DFT results

In2O3 (Ia-3) with Mn on 3.12% of the In sites (9.5×10²⁰ cm⁻³), periodic array of neutral dopants, site beside 6 O, at the undoped r2SCAN lattice, site symmetry 2, no spin-orbit coupling / LAK on r2SCAN geometries (remark: not checked against measurements; another form is close in energy, and other methods may prefer it) / band center of the minority-spin Mn d impurity band in the conduction band relative to E_VBM: 4.74 eV / lower edge of the minority-spin Mn d resonance in the conduction band relative to the valence band maximum: 4.22 eV / top of the minority-spin Mn d level in the conduction band above the valence band edge: 5.60 eV / fractional occupation of the conduction-band Mn d level in the minority spin channel: 0.0 % / Mn weight of the minority-spin Mn d level in the CB: 70 %